Computed values

With HSE06 ΔSCF on r2SCAN geometries, we obtain for the vacancy–C complex (V_N–C_N) in cubic BN (F-43m) (charge 0, atom: B with 1 C at 1.51 Å and 2 N at 1.52 Å, 1.5 Å from the defect) (remark: such values missed their lab check, which had only other elements) a B 1s core-level binding energy shift from the defect-free crystal of -1.27 eV.

Calculations on the F–B complex (F_i–B_Si) in diamond cubic Si (Fd-3m) (charge 0, atom: B with 4 Si at 2.01 to 2.09 Å, part of the defect) with HSE06 ΔSCF on r2SCAN geometries (remark: such values missed their lab check, which had only other elements; one k-point can split like atoms by about 0.3 eV) yield a B 1s BE shift referenced to the boron-on-silicon defect with charge -1 of 0.26 eV.